Computed values

[r2SCAN+rVV10] triclinic Sm(NH2SO3)3·2H2O (P-1): average volume per atom = 9.8 Å^3/atom